PtRh2Ir (110) surface [P4/mmm], slab thickness = 5.7 Å; r²SCAN+SOC; WF: 5.28 eV
AlMnB (010) surface [C2/m], slab thickness = 4.4 Å; DFT (r2SCAN); WF: 4.57 eV
PtNi2Ga [I-4m2], (100) surface, 3.7 Å film; TASK; WF: 4.61 eV
Zn3Ca2Ge (110) surface [Pmc21], slab thickness = 7.6 Å; DFT (r2SCAN); WF: 4.30 eV